{"formula": "TiKF3", "sg": "C2/m, #12", "xc": "r2SCAN+U", "average volume per atom [A^3/atom]": 15}